DFT results

Crystal	System	Theory	Remark	Result
non-crystalline Si3N4 with 4.3 surface NH2 and 4.3 surface NH per square nanometer	MoO2Cl2 adsorbed on a full inhibitor layer of hexafluoroacetylacetone (enol) (bound by Hhfac + NH2* → C5HO2F6* + NH3; 1.7 per nm²), less one molecule per cell,, 1.16 nm² supercell	transition-state theory on r2SCAN+rVV10	not checked against measurements; one patch of a glass that a learned potential made; the slab has a lower form; with estimated vibrations	kB T² d ln k_des/dT for molecular desorption at 400 °C 1.06 eV; log10 of the prefactor of molecular desorption in s⁻¹ at 400 °C 17.3; log10 of the molecular desorption rate constant in s⁻¹ at 250 °C 7.1; log10 of the molecular desorption rate constant in s⁻¹ at 400 °C 9.4; log10 of the molecular desorption rate constant in s⁻¹ at 550 °C 10.8
a-SiO2 surface covered with fluorine at 4.1 atoms/nm²	RuO4 adsorbed, 1.45 nm² supercell	transition-state theory on HSE06-D3(BJ)//r2SCAN+rVV10	not checked against measurements; one patch of a glass that a learned potential made; the slab has a lower form	kB T² d ln k_des/dT for molecular desorption at 250 °C 0.50 eV; log10 of the molecular desorption rate constant in s⁻¹ at 150 °C 9.2; log10 of the molecular desorption rate constant in s⁻¹ at 250 °C 10.4; log10 of the molecular desorption rate constant in s⁻¹ at 350 °C 11.1; log10 of the molecular desorption rate constant in s⁻¹ at 450 °C 11.7
clean (100)-oriented TiN surface	bis(cyclopentadienyl)ruthenium adsorbed on a full inhibitor layer of bis(dimethylamino)dimethylsilane (bound by SiMe2(NMe2)2 → SiC4H12N* + C2H6N*; 1.1 per nm²), less one molecule per cell,, 1.78 nm² supercell	transition-state theory on rev-vdW-DF2//r2SCAN+rVV10	not checked against measurements; with estimated vibrations	kB T² d ln k_des/dT for molecular desorption at 250 °C 0.58 eV; log10 of the molecular desorption rate constant in s⁻¹ at 150 °C 9.4; log10 of the molecular desorption rate constant in s⁻¹ at 250 °C 10.7; log10 of the molecular desorption rate constant in s⁻¹ at 350 °C 11.6
bare tungsten(110)	HfCl4 adsorbed on a full inhibitor layer of benzotriazole (bound by benzotriazole → C6H5N3*; 2.0 per nm²), 1.48 nm² supercell	transition-state theory on optB88-vdW//r2SCAN+rVV10	not checked against measurements; with estimated vibrations	kB T² d ln k_des/dT for molecular desorption at 250 °C 1.32 eV; log10 of the molecular desorption rate constant in s⁻¹ at 150 °C 2.5; log10 of the molecular desorption rate constant in s⁻¹ at 250 °C 5.6; log10 of the molecular desorption rate constant in s⁻¹ at 350 °C 7.6
bare ruthenium(0001)	HfCl4 adsorbed on a full inhibitor layer of pyridine (bound by pyridine → pyridine*; 2.5 per nm²), 1.57 nm² supercell	transition-state theory on rev-vdW-DF2//r2SCAN+rVV10	not checked against measurements; the inhibitors move aside, over an unknown barrier; with estimated vibrations	kB T² d ln k_des/dT for molecular desorption at 250 °C 0.94 eV; log10 of the molecular desorption rate constant in s⁻¹ at 150 °C 6.4; log10 of the molecular desorption rate constant in s⁻¹ at 250 °C 8.6; log10 of the molecular desorption rate constant in s⁻¹ at 350 °C 10.0
a-Ta2O5 with an OH site density of 4.7 sites/nm²	H2O adsorbed on a full inhibitor layer of acetylacetone (enol) (bound by Hacac + OH* → C5H7O2* + H2O; 3.1 per nm²), 1.27 nm² supercell	transition-state theory on r2SCAN+rVV10	this method missed its lab check on layers' densities and losses; one patch of a glass that a learned potential made; the slab has a lower form	kB T² d ln k_des/dT for molecular desorption at 250 °C 0.45 eV; log10 of the prefactor of molecular desorption in s⁻¹ at 250 °C 15.4; log10 of the molecular desorption rate constant in s⁻¹ at 150 °C 10.0; log10 of the molecular desorption rate constant in s⁻¹ at 250 °C 11.0; log10 of the molecular desorption rate constant in s⁻¹ at 350 °C 11.7; log10 of the molecular desorption rate constant in s⁻¹ at 450 °C 12.2
a-HfO2 with an OH site density of 6.7 sites/nm²	H2O adsorbed on a full inhibitor layer of chlorotrimethylsilane (bound by SiMe3Cl + H* → SiC3H9* + HCl; 2.5 per nm²), 1.19 nm² supercell	transition-state theory on ωB97M-V//r2SCAN+rVV10	r2SCAN+rVV10 missed its lab check on layers' densities and losses; one patch of a glass that a learned potential made	kB T² d ln k_des/dT for molecular desorption at 250 °C 0.92 eV; log10 of the molecular desorption rate constant in s⁻¹ at 150 °C 5.6; log10 of the molecular desorption rate constant in s⁻¹ at 250 °C 7.7; log10 of the molecular desorption rate constant in s⁻¹ at 350 °C 9.1; log10 of the molecular desorption rate constant in s⁻¹ at 450 °C 10.1
a-Al2O3 with an OH site density of 7.2 sites/nm²	MoO2Cl2 adsorbed on a full inhibitor layer of iodoethane (bound by EtI + H* → C2H5* + HI; 4.5 per nm²), less one molecule per cell,, 1.11 nm² supercell	transition-state theory on optB88-vdW//r2SCAN+rVV10	not checked against measurements; one patch of a glass that a learned potential made; the slab has a lower form; with estimated vibrations	kB T² d ln k_des/dT for molecular desorption at 400 °C 1.05 eV; log10 of the molecular desorption rate constant in s⁻¹ at 250 °C 7.7; log10 of the molecular desorption rate constant in s⁻¹ at 400 °C 9.9; log10 of the molecular desorption rate constant in s⁻¹ at 550 °C 11.3
bare molybdenum(110)	tricarbonyl(trimethylenemethane)ruthenium adsorbed on a full inhibitor layer of trimethoxy(propyl)silane (bound by Si(nPr)(OMe)3 → SiC5H13O2* + CH2O* + ½ H2; 2.0 per nm²), less one molecule per cell,, 1.54 nm² supercell	transition-state theory on r2SCAN+rVV10	not checked against measurements; the adsorbed molecule has taken so much charge that it has all but reacted; with estimated vibrations	kB T² d ln k_des/dT for molecular desorption at 250 °C 5.65 eV; log10 of the prefactor of molecular desorption in s⁻¹ at 250 °C 19.8; log10 of the molecular desorption rate constant in s⁻¹ at 150 °C -47.5; log10 of the molecular desorption rate constant in s⁻¹ at 250 °C -34.6; log10 of the molecular desorption rate constant in s⁻¹ at 350 °C -25.9